{"formula": "copper telluride Cu3Te2", "sg": "P-3m1", "xc": "HISS", "density of states within about 0.2 eV of the Fermi level [states/eV per atom]": 0.282}